Computed values

According to derived from the RPA on formation and cohesion (on PBEsol's orbitals), gamma-manganese tetraphosphide has a formation energy of a compound per P atom by the RPA of -0.48 eV.